First-principles data

According to r²SCAN+rVV10, polar Pca2₁ HfO₂ with cation-site fractions of 3.12% La and 3.12% Nb (stress-free, one quasi-random Hf30LaNbO64 cell, uniform polarization reversal with the polar and spacer layers swapping roles) has a mean travel of the anions relative to the cations of 0.571 Å and an effective charge of an anion over its travel of -1.95 e.

At the RPBE level, diffusion of the Pt_Ni-V_Ni complex in Ni (path: the lowest for long-range travel) (remark: a rival form or path lies close; this method missed its lab check) shows a migration barrier at a hydrostatic volume change of -1.5% of 1.318 eV, a migration barrier at a hydrostatic volume change of +1.5% of 1.273 eV, a migration barrier at -2% biaxial strain in the (111) plane in the most favourable orientation of 1.300 eV, a migration barrier at +2% biaxial strain in the (111) plane in the most favourable orientation of 1.202 eV, a migration barrier at -1% strain under uniaxial stress along [100] in the most favourable orientation of 1.261 eV and a migration barrier at +1% strain under uniaxial stress along [100] in the most favourable orientation of 1.218 eV.